Task: estimate the r2SCAN with semicore states result for a Zn atom (bonded to 4 O at 1.93 to 2.00 Å) in InGaZnO4 (amorphous, low density, 5.53 g/cm³) (defect-free, melt-quenched sample 5) (remark: such values missed their lab check; a learned potential made the glass).
Answer: nuclear quadrupole coupling constant C_Q of ⁶⁷Zn 21.4 MHz